First-principles data

formula	space group	theory	remark	heat of formation [eV atom⁻¹]	measured
CsRbTeF6	P3	OFR2	-	-2.45	-
LaSr2Ca3	P4/mmm	HSE06 hybrid DFT	doubtful: it includes the strain energy of another functional's geometry	0.07	-
Hf2Pb2CGe3	Pmm2	r2SCAN meta-GGA	-	0.44	-
FeCoPt2Ni4	C222	r2SCAN+rVV10	doubtful: it includes the strain energy of another functional's geometry	-0.15	-
Ta4ZrRh	P4/mmm	r2SCAN+SOC	-	-0.10	-
AgCuHgGeSe4	I-4	r2SCAN meta-GGA	-	-0.27	-
Pt2Ge	I4/mmm	RPA@r2SCAN	-	-0.38	-
HgCd4Se2Te3	R3m	DFT-LDA	doubtful: it includes the strain energy of another functional's geometry	-0.33	-
ZrTiTe4Br4	C2	r2SCAN+D3(BJ)	-	-1.08	-
VTeCl	C2/m	TM	doubtful: it includes the strain energy of another functional's geometry	-0.81	-
Sr4Pd4Sb3As	Imm2	DFT (PBEsol)	-	-0.90	-
Sc4AsSb3	Cmmm	r2SCAN+SOC	-	-1.23	-
RbInAsH	P3m1	optPBE-vdW	-	-0.36	-
In5Ga2Sb7	I-4m2	PBEsol+D3(BJ)	doubtful: it includes the strain energy of another functional's geometry	0.00	-
AgCuAl	Cc	HSE06 hybrid DFT	doubtful: it includes the strain energy of another functional's geometry	-0.09	-
HgBe4SSe4	R3m	r2SCAN+rVV10	-	-0.77	-
YLuNb2O8	Cm	MACE-MPA-0 (machine-learned potential)	-	-3.23	-
LiCrSe2	R3m	PET-OMat-S (machine-learned potential)	-	-0.82	-
La2In2O2Se3S	Pmc21	DFT (PBEsol)	-	-1.72	-
Mg4AlSn	P4/mmm	MS-B86bl	-	-0.02	-
Ag4Al4S5O3	P1	MACE-MPA-0 (machine-learned potential)	-	-1.22	-
In2BNP2	Cm	SCAN+rVV10	-	-0.17	-
Pb4SiGe3	Pmm2	HSE06 hybrid DFT	-	0.27	-
CdZn6O7	R3m	WC	doubtful: it includes the strain energy of another functional's geometry	-1.46	-
ScZrIn	I4mm	HSE06 hybrid DFT	-	-0.37	-
Mo3In	Cmmm	HSE06 hybrid DFT	doubtful: it includes the strain energy of another functional's geometry	0.25	-
Ba2CoAgC	P4/mmm	DFT (PBEsol)	-	0.08	-
Mo2Co3Ni	P-6m2	DFT (PBEsol)	doubtful	0.19	-
Nb2O5	Ama2	DFT-LDA	doubtful: it includes the strain energy of another functional's geometry	-2.83	Nb2O5 (phase not stated): formation enthalpy -1898.7 kJ/mol
In5N2AsSb2	Cm	DFT-LDA	doubtful: it includes the strain energy of another functional's geometry	0.02	-
HfSi2GeO8	Cmm2	DFT (PBEsol)	-	-2.58	-
Zn5In2S8	I-4m2	DFT (PBEsol)	-	-0.73	-